Simulation summary

We ran B3LYP-D4/C-PCM on the second transition state in the aqueous cleavage of the B-N bond of B(OH)2-NHB(NH2)2 (a cluster model of boron nitride) by H3PO4 (3 further explicit waters, etchant at 1 mol/L, associative path; at this point: H transfer) and found that its B–N distance to the leaving group is 1.581 Å and its absolute value of the imaginary frequency is 906 1/cm.